Task: estimate the r2SCAN result for In2SnTe2S3 in P1 (remark: doubtful: the cell and its end members may not have kept one structure).
Answer: enthalpy of mixing ΔH_mix from the P1 end members In2SnS5 and In2SnTe5 11.63 meV per atom

Task: estimate the PBEsol result for triclinic In2SnTe4S in P1 (remark: doubtful: the cell and its end members may not have kept one structure).
Answer: enthalpy of mixing ΔH_mix from the P1 end members In2SnS5 and In2SnTe5 15.52 meV per atom